[DD-PBE0 on HSE06 geometries] B4 ZnO, zinc–oxygen divacancy (VZn–VO), charge +2, spin 1, about Cs symmetry, nucleus: Zn with 4 O at 1.93 to 2.00 Å, 2.0 Å from the atom with the most spin, mean of 2 alike (remark: the isotropic part lacks core polarization): isotropic part of the zinc-67 hyperfine coupling = -9.83 MHz, ⁶⁷Zn anisotropic hyperfine constant b (A∥ = a + 2b) = -0.98 MHz